TiNbS4 (No. 12) by rev-vdW-DF2 => magnetic moment 0.00 μB per atom
TiMn3 (No. 225) by DFT-r2SCAN => shear modulus 59 GPa, Young's modulus 142 GPa
SrSiO3 (No. 221), temperature: 300 by DFT-HSE06 => lattice thermal conductivity along c at 300 K by the Boltzmann equation in HSE06 17.32 W/(m K)
BaY2Si2O8 (P3) by DFT-r2SCAN => formation energy -3.38 eV per atom